wurtzite GaN in which Zn replaces 18.8% of the cations and 6.25% of the N sites are left vacant for charge compensation, zero stress, one Ga$_{39}$Zn$_{9}$N$_{45}$ special quasirandom structure (SQS)
functional: DFT (LDA)
remark: not checked against measurements; the gap is narrow, which makes responses unsure
v$_{L}$ along c at constant D: 7.40 km s⁻¹

an extra Rh atom in amorphous W36Si14N50, relaxed from the largest voids, mean over sites
functional: DFT (r2SCAN)
remark: this method missed its lab check; a learned potential made the glass; the glass settled further at some sites; single hops understate the barrier to diffusion
lowest single-hop migration barrier: 1.02 eV
formation energy of the saddle-point configuration of the lowest-barrier hop, with μ_Rh = E(bulk Rh): 1.46 eV